Calculated properties

formula; space group; case; theory; remark; result
the reaction SiH3Cl* → SiH2Cl* + H* on Si-terminated tetragonal MoSi2(112) precovered with 16.9 F per nm²; -; 1.24 nm² cell; harmonic transition-state theory on optB88-vdW//rev-vdW-DF2; "the same calculation in rev-vdW-DF2 missed its lab check on clean surfaces' barriers; the surface itself rearranges; the layer rearranges into a higher form than its reference, and a lower one may exist; the layer has a lower arrangement that the search missed; may include a further rebuilding of the surface"; log10 of the backward rate constant in s⁻¹ (300 °C, per site at unit coverages) 5.4
Al(CH3)2–H bond-breaking step AlH(CH3)2* → Al(CH3)2* + H* on Al-terminated RuAl(100) with 11.2 CO nm⁻² preadsorbed; -; 1.07 nm² surface supercell; RPBE//rev-vdW-DF2; "an adsorbed state may be short-lived; the surface itself rearranges; the layer rearranges into a higher form than its reference, and a lower one may exist; the reactant is unbound in this method, so this means little"; activation barrier from the adsorbed reactant 3.48 eV
Mo-doped MgZnO2 (Pmc2₁) with 3.12% of the Mg sites replaced by Mo (6.6×10²⁰ cm⁻³); -; ordered alloy, periodic array of neutral dopants, at the undoped r2SCAN lattice, site symmetry 1, no spin-orbit coupling; TASK on r2SCAN geometries; "not checked against measurements; another form is close in energy, and other methods may prefer it; dopant states pin the Fermi level, so the carrier count is an estimate"; "shift of the valence band edge on doping (aligned at the host's cores) -0.019 eV; spectral weight kept by the valence band edge 94 %; share of the valence band edge on Mo 0.1 %; spin splitting of the valence band edge (minority minus majority) 0.009 eV; shift of the conduction band edge on doping (aligned at the host's cores) -0.028 eV; spectral weight kept by the conduction band edge 82 %"
shorted FeCAP made of (001)-oriented Pca21 ZrO2 and Mo(110) electrodes; -; 8 cation planes thick, bcc Mo strained to fit the film, abrupt single-domain model, polarization counted from cubic fluorite, with 1/2 O removed for each outermost cation at its top interface, polarized toward the top interface, planes counted from the interface that the polarization points away from; r2SCAN+rVV10; not checked against measurements; "density of states at the Fermi level in cation plane 7 0.021 per eV per cation; density of states at the Fermi level in cation plane 8 0.23 per eV per cation"
amorphous ZrO2 on amorphous Al2O3; -; "O vacancy (charge +2; 5.5 Å into the amorphous ZrO2 from the interface; nearest its centre are O at 2.1 Å, O at 2.2 Å and Zr at 2.2 Å) in a stack"; PBEsol on HSE06 geometries; "atoms' shifts narrowly missed their lab check; one small model of the interface; includes a wider rearrangement of the stack"; "initial-state O 1s binding-energy shift caused by the defect (one atom 2.1 Å from the defect's centre) 0.48 eV; initial-state O 1s binding-energy shift caused by the defect (one atom 2.2 Å from the defect's centre) 0.32 eV; initial-state Zr 3d binding-energy shift caused by the defect (one atom 2.2 Å from the defect's centre) 0.08 eV; initial-state O 1s binding-energy shift caused by the defect (one atom 2.3 Å from the defect's centre, the lower in value of 2 sorts there) 0.19 eV; initial-state O 1s binding-energy shift caused by the defect (one atom 2.3 Å from the defect's centre, the higher in value of 2 sorts there) 0.53 eV; initial-state Zr 3d binding-energy shift caused by the defect (one atom 2.3 Å from the defect's centre) 0.30 eV"
SiH3SiH2 adsorbed on Ni/Si-terminated NiSi(111) precovered with 1.9 Me-amd per nm²; -; 1.54 nm² cell, Me-amd: N,N'-dimethylacetamidinate; rev-vdW-DF2; "this method missed its lab check on clean surfaces; the layer rearranges into a higher form than its reference, and a lower one may exist; the search may have missed a lower arrangement of the layer; the clean surface's cell may differ in width"; change in adsorption energy from the clean surface (positive if weaker) 0.06 eV
amorphous phase of In-Ga-Zn-O with 1:4:1 cation stoichiometry; -; Ga atom (bonded to 6 O at 1.88 to 2.20 Å), quenched structure 7, no defects; HSE06 on r2SCAN geometries; "such values missed their lab check; a learned potential made the glass; the sign means little, as η is near 1"; quadrupole coupling C_Q of ⁷¹Ga -19.6 MHz
hexagonal tantalum mononitride; P-6m2, hexagonal; WC structure, sheared on the (11-20) plane in the [0001] direction, all other stresses zero; r²SCAN; "this method missed its lab check; in r2SCAN an instability sets in before the peak"; "ideal shear strength (first peak of the true stress) 37.7 GPa; ratio of the ideal strength to the shear modulus 0.150"